## hexagonal Be1 C1 N2 (P6₃cm), (112̄0) surface plane
r²SCAN results
γ_surf: 0.87 J/m²

## rhombohedral I4 Rb3 Tl1 (R3̄m), (0001) surface plane
r2SCAN+rVV10 results
γ_surf: 0.24 J/m²

## orthorhombic Mn5 O12 Si1 (Cmmm), (100) surface plane, another cut
r²SCAN results
γ_surf: 1.29 J/m²

## monoclinic Fe3 Ni2 (C2/m), (101) surface plane
GGA-PBEsol results
γ_surf: 2.69 J/m²

## orthorhombic Ag1 Li2 O4 V1 (Pmn2₁), (010) surface plane
r²SCAN results
γ_surf: 0.43 J/m²

## wurtzite HgSe (P63mc), (21-30) surface
r²SCAN results
γ_surf: 0.16 J/m²

## Na2WS4 (Fd-3m), (100) surface
r²SCAN results
γ_surf: 0.20 J/m²

## Sc2Te3 (Fddd), (100) surface
r2SCAN+rVV10 results
γ_surf: 0.50 J/m²